DFT results

(2×2)-O/Ru(0001) (0.25 ML, hcp hollow), P atom (bonded to 3 O and C) of intact adsorbed BuPO3H2, surface coverage 0.57 nm⁻²
functional: r2SCAN ΔSCF on r2SCAN+rVV10 geometries
remark: its lab check passed, but had no case like this
core-level P 2p3/2 binding energy (from the Fermi level, calibrated to one measured line): 133.43 eV

Ru(CH3C(CH2)CH3)Cl(CO)3 adsorbed on Al/Ru-terminated RuAl(110)
functional: rev-vdW-DF2
remark: a ligand is bound by another atom than usual
shortest bond from adsorbate Ru to surface Al: 2.63 Å
shortest bond from adsorbate Ru to surface Ru: 2.75 Å
shortest bond from adsorbate C to surface Ru: 1.97 Å
shortest bond from adsorbate C to surface Al: 2.30 Å
shortest bond from adsorbate O to surface Ru: 2.22 Å
shortest bond from adsorbate Cl to surface Ru: 2.48 Å

gaseous Ni(dmae)2⁻, doublet, anion of: bis(2-dimethylaminoethoxo)nickel
functional: ωB97X-D3(BJ)
zero-point energy: 7.802 eV

cubic dysprosium(III) oxide (Ia-3, no. 206), Li_{Dy}, 8a site, 6-fold coordinated by O, average neighbour distance 2.28 Å, at the chemical potentials giving the lowest formation energy, μ_Li = -2.46 eV and μ_Dy = -7.83 eV referenced to the elements
functional: r2SCAN with HSE06 band edges + a polaron self-interaction correction
remark: the guest's 4f shell is frozen; not checked against measurements
formation energy with Fermi level at valence band top (charge -1): 5.01 eV

corundum-type gallia, Li_{Ga}
functional: HSE06
distance from the Li atom to its nearest neighbour, O (charge +3): 1.78 Å
displacement of the Li atom from the lattice site (charge +3): 0.59 Å
distance from the Li atom to its nearest neighbour, O (charge 0): 1.87 Å
displacement of the Li atom from the lattice site (charge 0): 0.30 Å
distance from the Li atom to its nearest neighbour, O (charge -2): 1.97 Å
displacement of the Li atom from the lattice site (charge -2): 0.09 Å

a-Si3N4 surface at coverages of 4.3 nm⁻² for NH2 and 4.3 nm⁻² for NH, C atom (in a molecule with no bond to the surface; bonded to 3 F and C; one of 2 alike) of intact adsorbed hexafluoroacetylacetone (enol), surface coverage 0.86 nm⁻²
functional: r2SCAN+rVV10
remark: one small patch, and a learned potential made the glass; the surface is metastable, as it has a lower form; at best metastable, as a reacted form is lower
shortest bond length C-F: 1.33 Å
longest bond length C-F: 1.35 Å
bond length C-C: 1.54 Å
height above the adsorbate-free surface's top heavy atom: 1.3 Å

acid attack by aqueous H3O⁺ on the silicon nitride model cluster SiF3-NHSi(OH)3 with hydrolysis of its Si–N bond, 1 M etchant, 3 more waters treated explicitly, associative channel
functional: ωB97M-V/SMD//B3LYP-D4
remark: this method missed its lab check
Gibbs energy of the third intermediate relative to the separated reactants (adduct, 25 °C): 9.2 kJ/mol
Gibbs energy of the fourth transition state relative to the separated reactants (Si-N breaks, 25 °C): 26.8 kJ/mol
Gibbs energy of the product complex relative to the separated reactants (25 °C): -26.7 kJ/mol

Sr-site-substituted SrTiO3 in the perovskite structure (4 Ba per 8 f.u.), one quasi-random cell, (111) film at -2% biaxial strain, space group Cc, pseudocubic axes a ≤ b ≤ c
functional: r2SCAN+rVV10
remark: not checked against measurements; for one orientation of the dopants
lattice constant a: 3.911 Å
lattice constant b: 3.911 Å
lattice constant c: 3.913 Å
volume per formula unit: 59.82 Å³
mean bond angle at the anions that join octahedra: 175.7 degrees
largest deviation of a cell angle from 90°: 1.2 degrees

a single Cu adatom on monolayer h-BN under 1.5% of biaxial tension
functional: r2SCAN+rVV10
distance to the nearest B atom (at the easiest hop's saddle): 2.24 Å
height above the clean surface's outermost atom (at the easiest hop's saddle): 2.19 Å
Bader charge (at the easiest hop's saddle): 0.03 e
magnitude of its Hirshfeld spin moment (at the easiest hop's saddle): 0.79 μB

4H-carborundum (P63mc, no. 186), Cd_{Si}, 4H polytype, charge -1, spin 1/2, on the hexagonal site of Si, about C1 symmetry, nucleus: C with 3 Si at 1.84 to 1.85 Å and 1 Cd at 2.22 Å, with the most spin
functional: r2SCAN on HSE06 geometries
net spin on the atom (in its Voronoi cell): 0.421 electrons

gaseous Mg(SiMe3)Cl, name: chloro(trimethylsilyl)magnesium
functional: ωB97M-V//ωB97X-D3(BJ)
change in the cation's energy on relaxing from the neutral's geometry: -0.62 eV

cubic indium(III) phosphide (F-43m, no. 216), Au_{In}, charge +1, spin 3/2, about Td symmetry, nucleus: P with 4 In at 2.56 Å, 10.54 Å from the atom with the most spin, mean of 12 alike
functional: DD-PBE0 on HSE06 geometries
remark: the ground state is unsure
net spin on the atom (in its Voronoi cell): 0.011 electrons

gas-phase dissociative ionization e⁻ + IrCp(vtms)(CO) → IrCp(vtms)⁺ + CO + 2 e⁻, vtms: vinyltrimethylsilane
functional: B2GP-PLYP-D3(BJ)//ωB97X-D3(BJ)
remark: not checked against measurements
thermochemical threshold energy at 0 K: 8.71 eV

amorphous Ga-Zn-O with Ga:Zn = 1:2, O atom (bonded to 1 Ga and 2 Zn at 1.84 to 1.95 Å), no defects, quench #7
functional: r2SCAN with semicore states
remark: such values missed their lab check; a learned potential made the glass
quadrupole coupling C_Q of ¹⁷O: 4.16 MHz

theta-aluminium oxide, V_{O}, O site in a shell of 3 Al, mean radius 1.79 Å, charge states +1 and 0 with net moments of 1 μB and 0 μB respectively, the +1 state being metastable
functional: r²SCAN
remark: one charge is never the lowest (negative U); this method missed its lab check
transition level above valence band (+1/0): 1.94 eV
transition level below conduction band (+1/0): 3.63 eV

layered hexagonal (held flat) AlN with Mg on 8.33% of the cation sites and Zr on 8.33% of the cation sites, clamped to the wurtzite phase's (0001) plane at +2% biaxial strain, one quasi-random Al40Mg4Zr4N48 cell
functional: r2SCAN+rVV10
remark: not checked against measurements
lattice constant a: 3.238 Å
lattice constant c: 4.386 Å

unsupported (001) nanosheet comprising 6 cationic layers of orthorhombic Pca21-Hf0.5Zr0.5O2, polarization parallel to c, Hf and Zr on alternate planes, 1×2 cell, 2 × (OH⁻ added at the polarization's positive face, H⁺ added at its negative face), 1 Zn substituting Hf and 1 O vacancy per 53 Å² cell, dopants in the middle layers of the film
functional: r2SCAN+rVV10
remark: not checked against measurements; the doped film is only metastable; sensitive to the arrangement of H; the k-mesh can miss a band edge
ionisation energy (polarization's positive face): 6.31 eV
ionisation energy (polarization's negative face): 5.68 eV
electron affinity (polarization's positive face): 2.63 eV
electron affinity (polarization's negative face): 2.00 eV
calculated band gap (counting any surface states): 3.68 eV

AlAs:C (F-43m, N_C = 3.4×10²⁰ cm⁻³, 1.56% of As sites), neutral dopants in a periodic supercell, undoped r2SCAN lattice parameters, without SOC
functional: LAK on r2SCAN geometries
remark: the same calculation in HSE06 missed its lab check
calculated change in the band gap (undoped host with as many holes in jellium): 0.011 eV
optical effective mass (undoped host with as many holes in jellium): 0.554 m_e
unscreened plasma energy (undoped host with as many holes in jellium): 0.922 eV

CdTe:As (F-43m, N_As = 2.3×10²⁰ cm⁻³, 1.56% of Te sites), periodic doping, neutral charge state, lattice vectors held at pristine r2SCAN+rVV10 values, SOC off
functional: LAK on r2SCAN geometries
remark: not checked against measurements
Fermi level below the valence band edge (undoped host with as many holes in rigid bands): 0.080 eV
density of states at the Fermi level (undoped host with as many holes in rigid bands): 4.3e+21 per eV per cm³

In-Ga-Zn oxide (amorphous, 5:1:6 metal atomic ratio), Zn atom (bonded to 4 O at 1.98 to 2.00 Å), no defects, quench #7
functional: r2SCAN with semicore states
remark: such values missed their lab check; a learned potential made the glass
quadrupole coupling C_Q of ⁶⁷Zn: -13.2 MHz

reaction Al(CH3CH(CH2)CH3)(Me-amd)* → Al(CH3CH(CH2)CH3)* + Me-amd* on Al-terminated NiAl(100), Me-amd: N,N'-dimethylacetamidinate
functional: r2SCAN+rVV10//rev-vdW-DF2
remark: the same calculation in rev-vdW-DF2 missed its lab check; DFT didn't follow the whole path
activation barrier from the adsorbed reactant: 0.91 eV

amorphous phase of InGaZnO4 (3 K/ps quench), O atom (bonded to 1 In and 2 Ga; 2.89 Å from the defect) at an O vacancy with one H 3.7 Å away (charge -1; as H on metal; the missing O was bonded to 1 In, 1 Ga and 2 Zn; the metals nearest to the vacant site are Ga at 1.2 Å, Ga at 1.7 Å, Ga at 2.8 Å, Zn at 3.0 Å and In at 3.3 Å)
functional: HSE06 on r2SCAN geometries
remark: such values missed their lab check; a learned potential made the glass; it may ionize in a larger cell; metals trap two of the electrons, and in HSE06 such forms are almost never as stable as charge +1
quadrupole coupling C_Q of ¹⁷O: 5.85 MHz

amorphous In-Zn-O with In:Zn = 1:5, O atom (of a hydroxyl; neighbours Zn at 1.98 Å (which has 4 O), Zn at 2.01 Å (4 O), Zn at 2.07 Å (4 O); H at 0.982 Å; 0.98 Å from the defect) at two interstitial H from a split H2 (charge 0; as one H on metal and a hydroxyl; the metals nearest to either H are Zn at 1.7 Å, Zn at 1.7 Å, Zn at 2.3 Å, Zn at 2.4 Å and Zn at 2.6 Å)
functional: LAK ΔSCF on r2SCAN geometries
remark: a learned potential made the glass
core-level O 1s binding-energy shift (relative to its element's mean in the defect-free film): 2.03 eV

cubic Y2O3 (Ia-3), Si on Y's site next to Si on Y's site, charge +2, C1 symmetry, local vibrational mode: the 2nd highest of 8
functional: HSE06 at r2SCAN's lattice
remark: its lab check passed, but had no case like this
harmonic wavenumber: 828 cm-1